DFT results

Compound	Symmetry	System	Functional	Result
Bi2BaO6	P-31m	neutral Bi monovacancy	r2SCAN	change of the net moment by a vacancy 1 μB
theta-CuGa2	P4/mmm	(101) surface	r2SCAN	work function 4.31 eV
In2ZnGeN4	I-42m	-	r2SCAN	density 6.56 g/cm³; energy above competing phases 45 meV/atom; cohesive energy 3.82 eV/atom
V3NbTe8	P-6m2	-	r²SCAN+rVV10	formation energy -0.44 eV per atom
BeHg3Se4	I-42m	(001) facet	r²SCAN+rVV10	ionization potential 5.53 eV
Ta3Hf2B6	Cmmm	-	r2SCAN	calculated band gap 0.00 eV
zinc-blende ZnSe	-	(110) facet	the study of adsorption in HSE06 (starting from r²SCAN's structures)	adsorption energy of CO by HSE06 -0.21 eV
Co3GdB2	P6/mmm	(10-11) facet	r2SCAN	work function 3.84 eV